Calculated properties

F at the symmetric (10-13)[1-210] tilt GB in Ru (hcp), solute coverage 1.5 atoms/nm² / PBEsol (remark: the same calculation in r2SCAN missed its lab check) / E_seg at the most stable site (reference: most stable site in bulk Ru, negative = bound) -1.54 eV